Simulation summary

PBE run on CdMg2O4Zn in P4mm, Sb replacing Zn, 1 in 4 finished: lattice constant a = 3.109 Å, lattice constant c = 9.805 Å, mean distance from the doped site to its 5 nearest neighbours = 2.235 Å, change in volume per atom = 7.354 %
PBE run on ordered Mg0.4Zn0.6O in R3m finished: lattice constant a = 3.269 Å, lattice constant c = 39.80 Å
PBEsol run on CFe3In in Pm-3m finished: lattice constant a = 3.809 Å, density = 8.844 g/cm³, mean distance to the nearest neighbour = 2.062 Å, mean distance from In to its 12 nearest neighbours = 2.693 Å
PBEsol run on BiSbTe3, Hg replacing Sb in a sheet, 1 in 4 finished: lattice constant a = 4.275 Å, lattice constant b = 7.417 Å, height between the outermost atoms = 7.601 Å, mean distance from the doped site to its 6 nearest neighbours = 3.332 Å, change in area per atom = -0.187 %
PBE run on ordered Si0.5Ge0.25Sn0.25 in Pm, Pb replacing Sn (next to 3 Ge and 1 Si), under +1.5% of biaxial strain in the (010) plane ({11-20} on the underlying hexagonal axes), 12.5% Pb finished: lattice constant a = 7.239 Å, lattice constant b = 4.099 Å, lattice constant c = 7.274 Å, mean distance from the doped site to its 4 nearest neighbours = 2.676 Å, change in volume per atom = 0.119 %
PBEsol run on S8Sn3Ti in R-3m finished: lattice constant a = 7.331 Å, lattice constant c = 17.24 Å, density = 4.101 g/cm³, mean distance to the nearest neighbour = 2.498 Å, mean distance from Sn to its 6 nearest neighbours = 2.569 Å
PBEsol run on AsBrCoZn in R3m finished: lattice constant a = 3.499 Å, lattice constant c = 22.10 Å, density = 5.937 g/cm³, mean distance to the nearest neighbour = 2.313 Å, shortest distance between two atoms = 2.244 Å
PBEsol run on rock-salt tin monotelluride, Se replacing Te, 1 in 16 finished: lattice constant a = 6.257 Å, mean distance from the doped site to its 6 nearest neighbours = 3.047 Å, change in volume per atom = -0.951 %
PBE run on 8H-zinc(II) sulfide in P6_3mc, Se replacing S (site 4 of 4), 1 in 24 finished: lattice constant a = 3.857 Å, lattice constant c = 25.23 Å, mean distance from the doped site to its 4 nearest neighbours = 2.452 Å, change in volume per atom = 0.629 %
r2SCAN+D3(BJ) run on PbSnP2 in P3m1 finished: lattice constant a = 3.991 Å, lattice constant c = 8.856 Å, density = 5.273 g/cm³, mean distance to the nearest neighbour = 2.553 Å, mean distance from Sn to its 4 nearest neighbours = 2.538 Å
PBEsol run on silver indium diselenide in P4/nmm finished: lattice constant a = 3.914 Å, lattice constant c = 11.42 Å, density = 7.228 g/cm³, mean distance to the nearest neighbour = 2.729 Å, shortest distance between two atoms = 2.684 Å [measured: AgInSe2 (chalcopyrite, I-42d): density = 5.81 g/cm³ (X-ray)]
PBEsol run on silver(I) chloride in R-3m, under +2.4% of biaxial strain in the (111) plane finished: lattice constant a = 3.942 Å, lattice constant c = 9.039 Å